Simulation summary

wurtzite GaN with Y on 8.33% of the cation sites, stress-free, one quasi-random Ga44Y4N48 cell, uniform polarization reversal through the layered hexagonal structure by r²SCAN+rVV10 (remark: this method missed its lab check; real films switch at far lower fields) → ideal coercive field from the steepest point of the switching energy profile, forward 36.3 MV/cm, backward-switching intrinsic E_c, from the steepest gradient of the energy–polarization path 36.2 MV/cm
the transition state of the gas-phase ligand exchange Pt(CH3)2(CO)2 + BH3 → PtH(CH3)(CO)2 + BH2CH3, singlet path by ωB97X-D3(BJ) → length of the breaking Pt–C bond 2.18 Å, Mayer bond index of the breaking Pt···C bond 0.69, length of the breaking B–H bond 1.23 Å, Mayer bond index of the breaking B···H bond 0.89, length of the forming Pt–H bond 2.17 Å, Pt–H Mayer bond order (forming bond) 0.04
Ti(OMe)4 adsorbed on Si0.5Ge0.5(100)-(2×1), with one H on each dimer atom, molecular adsorption, coverage 0.82 nm⁻² by r²SCAN+rVV10 (remark: one random arrangement of the alloy) → adsorbate net charge from Bader analysis -0.04 e, VL shift upon adsorption -0.14 eV
FSG (SiOF) with 7 at.% F (modeled as Si36F8O68), reaction Si-O + H2O → Si-OH + H-O of one molecule with one Si-O bond, average of 3 typical bonds by r²SCAN on r²SCAN+rVV10 geometries (remark: the same calculation in r2SCAN+rVV10 missed its lab check on reaction energies; the glass is a bond-switching model) → energy change on reaction, starting from the free gas and the gas-free glass (negative when favoured) 0.50 eV
O(2×1)/Mo(110) with threefold-hollow adsorption at θ_O = 0.5, intact adsorbed iPrOH, surface coverage 0.89 nm⁻² by r²SCAN on r²SCAN+rVV10 geometries → work function of the adsorbate-covered surface 4.04 eV
β-phase Ga2O3(010) surface after hydroxylation, with areal densities of 5.8 nm⁻² for terminal OH and 5.8 nm⁻² for bridging OH, reaction O-H* + O-GaMe2* → (O)2GaMe* + CH4 (later ligand exchange; following O-H* + GaMe3 → O-GaMe2* + CH4; the grafted Ga is bonded to one O and one OH of the surface), cell cross-section 1.37 nm² parallel to the surface by RPBE//r²SCAN+rVV10 (remark: not checked against measurements) → ΔE_rxn (separated products) -1.01 eV, ΔE_rxn (separated products, best site found) -0.92 eV, surface reaction energy excluding product desorption -0.86 eV, product desorption energy -0.15 eV
a free-standing (101) film of 8 cation layers cut from polar orthorhombic (Pca21) ZrO2, polar axis c, at +1.5% biaxial strain, bare by r²SCAN+rVV10 (remark: not checked against measurements; it may have no barrier to the lower form; only metastable) → layer-averaged bond length for cation layer 1 (layer 1 at the positive polar face) 2.080 Å, layer-averaged bond length for cation layer 2 (layer 1 at the positive polar face) 2.147 Å, layer-averaged bond length for cation layer 3 (layer 1 at the positive polar face) 2.150 Å, layer-averaged bond length for cation layer 4 (layer 1 at the positive polar face) 2.139 Å, layer-averaged bond length for cation layer 5 (layer 1 at the positive polar face) 2.145 Å, layer-averaged bond length for cation layer 6 (layer 1 at the positive polar face) 2.137 Å
neutral Ti atom interacting with a neutral Pb atom in vacuum, lowest electronic state found, unrestricted calculation by scalar-relativistic r²SCAN → spin-squared expectation value ⟨S²⟩ at 1.3 Å 2.12, spin-squared expectation value ⟨S²⟩ at 1.4 Å 2.14, spin-squared expectation value ⟨S²⟩ at 1.5 Å 2.11, spin-squared expectation value ⟨S²⟩ at 1.6 Å 2.11, spin-squared expectation value ⟨S²⟩ at 1.8 Å 2.17, spin-squared expectation value ⟨S²⟩ at 2 Å 6.08
Si(100)-(2×1), with one OH and one H on each dimer, and every OH on the same side of the row, surface O atom (bonded to H and Si, and to Mg of the adsorbate; donating an H bond to O; level with the adsorbate-free surface's top heavy atom) beside intact adsorbed MgCp2, coverage 0.85 per nm² by r²SCAN+rVV10 → O–H bond length 0.98 Å, O–Si bond length 1.71 Å, oxygen–magnesium bond distance to the adsorbate 2.21 Å, H-to-acceptor separation in the H bond donated to oxygen 1.98 Å
In-substituted wurtzite AlN (8.33% cation-site substitution), (0001) film, +2% biaxial strain, one Al44In4N48 SQS by DFT-LDA (remark: the same calculation in r2SCAN+rVV10 missed its lab check) → electromechanical coupling factor kt² 12.0 %
Mo2C (space group Pbcn), Ru atom occupying a Mo lattice site by RPBE on r²SCAN geometries (remark: not checked against measurements) → heat of solution of ruthenium (references: bulk Ru and bulk Mo) 0.82 eV
low-density amorphous InGaZnO4 (5.53 g/cm³), Zn atom (bonded to 3 O at 1.85 to 1.95 Å), defect-free, melt-quenched sample 2 by LAK on r²SCAN geometries (remark: such values missed their lab check; a learned potential made the glass) → ⁶⁷Zn NQCC (C_Q) 47.0 MHz
Al(CH3)2I* -> Al(CH3)2* + I* on γ-TiAl(110) with Al termination by RPBE//rev-vdW-DF2 (remark: no saddle, as the path falls straight to the products; a reactant or product has no intact minimum; further bonds break past the saddle) → energy of the highest point on the proposed path relative to the gas-phase reactant -0.47 eV
AbA/BcB/CaC/AbA/BcB-stacked 5L MoS2, stacking sequence read from the bottom up, capital letters denote anions by r²SCAN+rVV10 (remark: not checked against measurements) → CBM at K vs. vacuum (top surface) -4.606 eV, contribution of layer 1 from the bottom to the conduction band minimum 100 %, contribution of layer 2 from the bottom to the conduction band minimum 0.00 %, contribution of layer 3 from the bottom to the conduction band minimum 0.00 %, contribution of layer 4 from the bottom to the conduction band minimum 0.00 %, contribution of layer 5 from the bottom to the conduction band minimum 0.00 %
a-GaZnO (Ga:Zn = 2:1), O atom (bonded to 3 Ga; 2.67 Å from the defect) at an O vacancy (charge 0; the missing O was bonded to 3 Ga; nearest metals Ga at 1.4 Å, Ga at 1.6 Å, Ga at 2.3 Å, Ga at 3.4 Å and Zn at 3.4 Å) by HSE06 on r²SCAN geometries (remark: such values missed their lab check; a learned potential made the glass) → NQCC C_Q for ¹⁷O 5.89 MHz
V_O + 2 F near the a-Al2O3/a-InGaZn4O7 interface, z = 5.2 Å into amorphous Al2O3, with z = 0 at interface 1 by r²SCAN (remark: one site in one model; a nearby site is lower; a lower state of another sort isn't counted; includes a wider rearrangement of the stack; a lower structure may be missing; not checked against measurements) → interstitial-F binding energy (positive if bound) relative to 2 separate F_i 3.7 Å into amorphous Al2O3, Fermi energy at the a-InGaZn4O7 VBM 1.78 eV, F binding energy, positive when bound, referenced to 2 separate F_i 3.7 Å into a-Al2O3, E_F at mid-gap of a-InGaZn4O7 1.78 eV, binding energy of 2 F atoms relative to separate interstitials 3.7 Å into amorphous Al2O3 (positive if bound), Fermi level at the amorphous InGaZn4O7 conduction-band edge 1.78 eV